- O_i near SiO₂/4H-SiC on the polar (0001) and (0001̄) faces (model 3), 0.7 Å into the amorphous SiO2 from interface 1, the Si face, (0001), of 4H-SiC against SiO2, bonded to 1 C + 1 Si at charge +2, bonded to 2 Si at charge -2: HSE (remark: one site in one model; one charge is only metastable; a charge may be bound only by the small cell; this method missed its lab check) transition level above valence band of amorphous SiO2 (-1/-2) 6.27 eV, transition level below conduction band of amorphous SiO2 (-1/-2) 1.20 eV
- interstitial Ga near the interface of amorphous SiO2 on amorphous InGaZnO4 (model 2), 2.3 Å into the amorphous SiO2 from interface 2, bonded to 5 O at charge +3, bonded to 1 O at charge +1: HSE (remark: one site in one model; one charge is only metastable; not converged with the cell's size; an unsure charge correction; its depth differs with its charge; this method missed its lab check) transition level above valence band of amorphous SiO2 (+3/+1) 3.72 eV, transition level below conduction band of amorphous SiO2 (+3/+1) 3.75 eV
- N vacancy near the interface of SiO2 on Si3N4 (model 2), 2.2 Å into the amorphous Si3N4 from interface 2, at a site bonded to 3 Si: HSE (remark: one site in one model; a metastable level; this method missed its lab check) transition level above valence band of amorphous SiO2 (0/-1) 5.21 eV, transition level below conduction band of amorphous SiO2 (0/-1) 2.26 eV